Simulation summary

| Compound | Case | Theory | Remark | Result |
|---|---|---|---|---|
| ferroelectric Pca2_1 Hf0.5Zr0.5O2(001) film sandwiched between Ta-terminated TaN(111) electrodes under short-circuit conditions | 8 cation planes thick, ordered alloy, rock-salt TaN strained to fit the film, abrupt single-domain model, polarization counted from cubic fluorite, with 1 O removed for each outermost cation at its top interface | r2SCAN+rVV10 | not checked against measurements; an electrode reconstructed | difference between the polarities in the two interfaces' mean electron barrier (polarized up minus down) -0.97 eV; energy difference between the polarities (polarized up minus down) 0.10 J/m²; voltage on the top electrode that makes both polarities equally stable (to first order) -0.09 V |
| orthorhombic (Pca2_1) ZrO2(111) ferroelectric capacitor with Ru(0001) electrodes at zero bias | 6 cation planes thick, hcp Ru strained to fit the film, abrupt single-domain model, polarization counted from cubic fluorite, with 1/2 O added for each outermost cation at its top interface | LDA on r2SCAN+rVV10 geometries | not checked against measurements | difference between the polarities in the two interfaces' mean electron barrier (polarized up minus down) -0.04 eV; energy difference between the polarities (polarized up minus down) -0.54 J/m² |
| a shorted capacitor of wurtzite AlN (0001) between Ti-ended TiN(111) electrodes | 8 cation planes thick, rock-salt TiN strained to fit the film, abrupt single-domain model, with 1/3 N added for each outermost cation at its top interface | TASK on r2SCAN+rVV10 geometries | not checked against measurements | difference between the polarities in the two interfaces' mean electron barrier (polarized up minus down) -0.26 eV |
| short-circuited Ru(0001)/wurtzite AlN(0001)/Ru(0001) capacitor | 8 cation planes thick, hcp Ru strained to fit the film, abrupt single-domain model, with 1/3 N added for each outermost cation at its top interface | r2SCAN+rVV10 | not checked against measurements | difference between the polarities in the two interfaces' mean electron barrier (polarized up minus down) 0.19 eV; energy difference between the polarities (polarized up minus down) -1.17 J/m²; voltage on the top electrode that makes both polarities equally stable (to first order) 0.43 V |
| ferroelectric Pca2_1 Hf0.5Zr0.5O2(001) film sandwiched between Ti-terminated TiN(111) electrodes under short-circuit conditions | 8 cation planes thick, ordered alloy, rock-salt TiN strained to fit the film, abrupt single-domain model, polarization counted from cubic fluorite, with Sc in place of all the outermost cations and 1/2 O removed for each outermost cation at its top interface | RPBE on r2SCAN+rVV10 geometries | not checked against measurements; electrons in the film probably pin an interface's barrier | difference between the polarities in the two interfaces' mean electron barrier (polarized up minus down) -0.54 eV |
| shorted MIM structure with nickel-terminated NiAl(001) plates and a (001)-oriented P4mm PbTiO3 insulator | thickness 16 cation planes, TiO2 at the lower interface and PbO at the upper, CsCl-type NiAl electrodes at the film's in-plane lattice constant, abrupt interfaces, one domain | RPBE on r2SCAN+rVV10 geometries | not checked against measurements; carriers spilled into the film in r2SCAN+rVV10, so barriers and fields reflect a pinned band edge, not the interface | difference between the polarities in the two interfaces' mean electron barrier (polarized up minus down) 0.42 eV |
| polar tetragonal (P4mm) PbZr0.5Ti0.5O3(001) slab between the (001) faces of two short-circuited aluminum electrodes | 16 cation planes thick, ending in (Zr,Ti)O2 below and PbO above, ordered alloy, fcc Al strained to fit the film, abrupt single-domain model | LDA on r2SCAN+rVV10 geometries | not checked against measurements; an electrode reconstructed; carriers spilled into the film in r2SCAN+rVV10, so barriers and fields reflect a pinned band edge, not the interface | difference between the polarities in the two interfaces' mean electron barrier (polarized up minus down) -0.47 eV |